First-principles data

| compound | symmetry | case | theory | result |
|---|---|---|---|---|
| Ba$_{4}$Au$_{5}$Ge$_{3}$ (barium gold germanide) | Cm | neutral barium vacancy (next to 6 Au, 1 Ba and 6 Ge), 36 atoms/cell | TM | density of states within about 0.4 eV of the Fermi level 0.427 states/eV per atom |
| Sc3RuGa2Al2Zn | Amm2 | - | DFT-PBEsol | density of states within about 0.4 eV of the Fermi level 0.684 states/eV per atom; shear modulus (Hill average) 52.31 GPa; Young's modulus (Hill average) 134.3 GPa; highest zone-centre vibration of the computed cell 358.7 cm⁻¹; energy of mixing from Sc3RuGa2Al3 and Sc3RuGa2Zn3 in the P-62m structure -0.142 meV/atom; Poisson's ratio (Hill average) 0.283 |
| intermetallic Sc$_{4}$Ru$_{2}$ZnGa | R$\bar{3}$m | tin replacing zinc, 1 of 4 replaced | r2SCAN+D3(BJ)-ATM | density of states within about 0.4 eV of the Fermi level 0.494 states/eV per atom |
| manganese aluminum | Pm$\bar{3}$m | arsenic replacing manganese, 1 of 16 replaced | BEEF-vdW | density of states within about 0.4 eV of the Fermi level 0.861 states/eV per atom; spin polarisation near the Fermi level -57.69 %; net spin moment of the cell 27.04 μB; largest spin moment on one atom 2.340 μB |
| Ti$_{3}$Nb$_{2}$Ge$_{3}$ (titanium niobium germanide) | P6$_{3}$/mcm | neutral germanium vacancy, 32 atoms/cell | HSEsol | density of states within about 0.4 eV of the Fermi level 0.513 states/eV per atom |
| Pt3TeS2Se3 | P3m1 | neutral Se interstitial, 36-atom cell | r2SCAN+D3(BJ) | density of states within about 0.4 eV of the Fermi level 0.229 states/eV per atom |
| ZrMo2N3 | P63/mcm | - | DFT-HSE06 | density of states within about 0.4 eV of the Fermi level 0.393 states/eV per atom |
| Ba2MgZn3Si4 | P-4m2 | Pb substituting for Si (site 1 of 3), 25% Pb | rMS-RPBEl | density of states within about 0.4 eV of the Fermi level 0.195 states/eV per atom |